First-principles data

| crystal | space group | system | functional | remark | result |
|---|---|---|---|---|---|
| K2PtH4 | P42/mnm | (100) surface, 8.3 Å film | TM | - | electron affinity 1.78 eV |
| tetragonal Ga3Ni2Co | P4/mmm, #123 | Pt-for-Co substitution (PtCo), substituted fraction x = 1/4 | MS-PBEl | doubtful: it includes the strain energy of another functional's geometry | ΔE_sub -0.75 eV |
| tetragonal Co2FeMn | I-4m2, #119 | - | r2SCAN | - | density of electronic states g(E) within roughly 0.4 eV on either side of the Fermi level 0.939 states/eV per atom; degree of spin polarisation around E_F -48.76 %; largest atomic spin magnetic moment 3.244 μ_B |
| Co4GaSe8 | F-43m | (001) surface, 5.0 Å film | vdW-DF3-opt1 | - | density of electronic states g(E) within roughly 0.2 eV on either side of the Fermi level 0.880 states/eV per atom |